Computed values

compound  case  functional  remark  result
p(2×2)-O/Ir(111) (0.25 ML, fcc hollow)  Si atom (bonded to 2 Cl, and to O and Ir of the surface) of intact adsorbed SiCl2, adsorption density 0.98 nm⁻²  r²SCAN ΔSCF on r²SCAN+rVV10 geometries  not checked against measurements; a bond of the surface opens  shift in Si 2p3/2 core ionisation energy (binding energy plus adsorbate-free surface work function) relative to silicon attached to 2 Cl in SiCl2 gas -2.84 eV; Si 2p3/2 binding-energy shift excluding final-state relaxation, with the pre-adsorption surface work function added (reference: Si bonded to 2 Cl in gas-phase SiCl2) 0.25 eV; final-state (FS) term of the Si 2p3/2 CLS (ref. Si bound to 2 Cl in SiCl2 gas, adsorbate-free surface WF added) -3.09 eV
bare Mo(110) slab  Si atom (in SiH; bonded to H, and to 4 Mo of the surface) of reacted SiH3 (split into SiH (on Mo) and 2 × H (on Mo)), adsorption density 0.89 nm⁻²  RPBE ΔSCF on r²SCAN+rVV10 geometries  not checked against measurements; other products may be lower  shift in Si 2p3/2 core ionisation energy (binding energy plus adsorbate-free surface work function) relative to silicon attached to 4 H in SiH4 gas -4.00 eV